ordered LiTa$_{0.5}$Nb$_{0.5}$O$_3$ [R3, No. 146] by PBE -> lattice parameter a 5.189 angstrom, unit cell dimension c 13.96 angstrom, ρ$_{calc}$ 5.873 g/cm3, mean distance to the closest neighbouring atom 1.940 angstrom, minimum first-shell coordination distance d$_{min}$ of Ta 1.912 angstrom, longest Ta–neighbour distance in the first coordination sphere 2.114 angstrom
β-Ge$_3$N$_4$ [P6$_3$/m, No. 176] by r²SCAN+D3(BJ) -> theoretical minimum direct energy gap 2.701 eV